1. VMo4GeSi2 [I4/mcm], (101) surface, 4.3 Å film: HSE06 DOS near E$_F$ (about ±0.2 eV) 0.406 states/eV per atom
2. tetragonal AlFe$_2$ [I4$_1$/amd], (001) surface plane, 16.7 Å thick film: GGA-PBEsol surface energy 1.9 J m⁻²
3. Sc3Ru2Ga [P4/mmm]: PET-OMAD-S (machine-learned potential) C44 55.22 GPa, Poisson's ratio (Voigt–Reuss–Hill average) 0.283, isotropic aggregate V$_P$ 5.378 km s⁻¹, v$_t$ (polycrystal) 2.957 km s⁻¹, Debye temperature from elastic constants 384.2 K
4. orthorhombic NiPdCo$_4$ [Amm2], (110) surface plane, 4.3 Å thick film: r²SCAN magnetization M 1.5 μB per atom
5. tetragonal Al$_2$CuNiRu [I4mm], (110) surface plane, 8.4 Å thick film: HISS work function φ 4.9 eV
6. tetragonal Zn$_2$Ru$_2$YC [P4/mmm], neutral V$_{\mathrm{Y}}$ defect, vs. pure elements, 24 atoms/cell: r²SCAN defect formation enthalpy ΔH$_f$ 4.4 eV
7. hcp Hf [P63/mmc]: r²SCAN (remark: doubtful) Fermi-surface average of v$_F$ 4.286 10⁵ m/s
8. MgRuIrSn [F-43m], (110) surface, 8.9 Å film: SG4 (remark: doubtful: it includes the strain energy of another functional's geometry) surface energy 2.0 J m⁻²
9. hexagonal neptunium diboride [P6/mmm], neutral V$_{\mathrm{B}}$ defect, 24-atom supercell: HSE06 DOS near E$_F$ (about ±0.4 eV) 0.345 states/eV per atom, net spin magnetization integrated over the cell 0.000 μ_B, maximum local spin moment 2.742 μ_B
10. gallium arsenide: evGW0@r2SCAN calculated widest DOS gap near the Fermi level E$_F$ 1.480 eV, calculated energy gap between occupied and unoccupied states 1.480 eV [experimental value: band gap 1.43 eV (bulk)]
11. orthorhombic In$_5$P$_2$Sb$_3$ [Immm], (010) surface plane, 8.7 Å thick film: GGA-PBEsol DOS near E$_F$ (about ±0.2 eV) 0.599 states/eV per atom
12. ZrTi3Fe2As3 [Amm2]: PBEsol+DMFT largest persistent d-electron local moment in the paramagnet 1.235 μ_B, highest instantaneous on-site magnetic moment of the d electrons 2.037 μ_B, quasiparticle mass enhancement 2.696
13. orthorhombic RhSc$_3$ [Pnma], (010) surface plane, 4.2 Å thick film: optPBE-vdW DOS near E$_F$ (about ±0.2 eV) 0.934 states/eV per atom
14. Tl2Cu2HfSe4 [C2/m], neutral Se vacancy (4-fold site), 27-atom cell: HSE06 calculated widest DOS gap near the Fermi level E$_F$ 1.132 eV, calculated energy gap between occupied and unoccupied states 1.132 eV
15. monoclinic Ni$_2$Co$_3$Rh$_2$Ir [C2/m]: BEEF-vdW (remark: doubtful: it includes the strain energy of another functional's geometry) formation energy per atom 0.0 eV per atom
16. GaAl5P3As3 [Pm], neutral P vacancy (site 2 of 3), 24-atom cell, from the pure elements: TM (remark: doubtful: it includes the strain energy of another functional's geometry) defect formation enthalpy ΔH$_f$ 4.0 eV
17. rhombohedral Ga$_2$In$_3$P$_4$Sb [R3m], (11-20) surface plane, 4.1 Å thick film: PBEsol+D3 (remark: doubtful: it includes the strain energy of another functional's geometry) surface energy 0.6 J m⁻²
18. orthorhombic Cu$_2$SiSeTe$_2$ [Cmc2$_1$], (010) surface plane, 10.5 Å thick film: MACE-MPA-0 (machine-learned potential) surface energy 0.1 J m⁻²
19. La2Pt2Ge3 [P21/m], Y substituting for La (9-fold site), 1 in 8: optB86b-vdW DOS near E$_F$ (about ±0.4 eV) 0.430 states/eV per atom
20. monoclinic Ag$_3$BaSb$_2$ [C2/m], (110) surface plane, 13.2 Å thick film: HISS (remark: doubtful: it includes the strain energy of another functional's geometry) surface energy 0.6 J m⁻²
21. rhombohedral Co$_2$VSi$_3$ [R3m]: HSE06 DOS near E$_F$ (about ±0.2 eV) 0.291 states/eV per atom
22. hexagonal Al$_3$IrTa$_2$ [P6$_3$/mmc]: r²SCAN DOS near E$_F$ (about ±0.4 eV) 0.486 states/eV per atom
23. tetragonal PtHfSr [P4/nmm], (100) surface plane, 11.7 Å thick film: MS0 DOS near E$_F$ (about ±0.2 eV) 1.160 states/eV per atom
24. tetragonal Al$_2$Pt$_5$Ni [I4/mmm]: r²SCAN DOS near E$_F$ (about ±0.4 eV) 0.514 states/eV per atom, degree of spin polarisation around E$_F$ -28.11 %, arithmetic mean of the Voigt and Reuss shear moduli 108.6 GPa, Young's modulus E in the Hill approximation 282.6 GPa, maximum local spin moment 0.831 μ_B, Poisson's ratio (Voigt–Reuss–Hill average) 0.301